a-InGaZnO (In:Ga:Zn = 1:3:2), In atom (bonded to 5 O at 2.05 to 2.25 Å), defect-free, melt-quenched sample 3 by r2SCAN with semicore states (remark: such values missed their lab check, which had only other elements; a learned potential made the glass) -> ¹¹⁵In nuclear quadrupole coupling constant (C_Q) -244 MHz
2×1-reconstructed Si(100) with both atoms of each dimer terminated by one H apiece, reaction Si-H* + BuPO3H2 → Si-O2P(OH)Bu* + H2 (BuPO3H2 = butylphosphonic acid), lateral cell area 1.18 nm², under 10 Pa of gas by transition-state theory on r2SCAN+rVV10 (remark: not checked against measurements) -> log10 of the prefactor of desorption of the gaseous product in s⁻¹ at 250 °C 12.3, log10 of the desorption rate constant of the gaseous product in s⁻¹ at 250 °C 12.7
gas-phase ion-pair formation e⁻ + TaMeCl2 → TaCl2⁺ + CH3⁻ + e⁻ by r2SCAN-D4//ωB97X-D3(BJ) (remark: not checked against measurements; a ground state's spin is unsure) -> thermochemical onset at 0 K 10.75 eV
Al3Sc (space group Pm-3m, #221), unsupported 0.71-nm-thick nanosheet with (111) faces, made, thickness: 3 atomic layers, top-side adsorbate: ordered H at 3.5 atoms/nm², temperature: 300 K, transport direction: [1-21] by DFT (r2SCAN) (remark: not checked against measurements; for the clean film: very sensitive to the Fermi level) -> ballistic conductance relative to the clean film along the same crystal direction 1.09
isolated He⁰–Nb⁰ atom pair, lowest electronic state found, unrestricted calculation by scalar-relativistic LDA (remark: unlike r2SCAN's) -> difference between the numbers of majority- and minority-spin electrons at 0.45 Å 1, difference between the numbers of majority- and minority-spin electrons at 0.5 Å 1, difference between the numbers of majority- and minority-spin electrons at 0.6 Å 1, difference between the numbers of majority- and minority-spin electrons at 0.7 Å 1, difference between the numbers of majority- and minority-spin electrons at 0.8 Å 1, difference between the numbers of majority- and minority-spin electrons at 0.9 Å 1
F on O's site in amorphous Ga-Zn oxide (Ga:Zn = 5:1), at an O site originally bonded to Ga at 1.85 Å, Ga at 1.85 Å, Ga at 1.89 Å, Fermi level at the conduction band minimum, against ½F2 and ½O2 by DFT (r2SCAN) (remark: a learned potential made the glass; not checked against measurements; one site in one model; the ion has left its site, so it's more like an interstitial near a neutral vacancy) -> E_form, charge state -1 0.52 eV
GaAl7N8 (space group Cm, #8), Fe_{Ga}, ordered alloy by hybrid DFT (HSE06) (remark: this method missed its lab check on levels) -> emission FWHM at 300 K for hole capture in charge state -1 0.59 eV
p(2×2) asymmetric-dimer reconstruction of clean Ge(100), reacted Si2H6 (split into 2 × SiH3 (on Ge)), 0.78 nm⁻² coverage by r2SCAN on r2SCAN+rVV10 geometries (remark: other products may be lower) -> vacuum level (VL) shift due to the adsorbate, referenced to the adsorbate-free surface -0.06 eV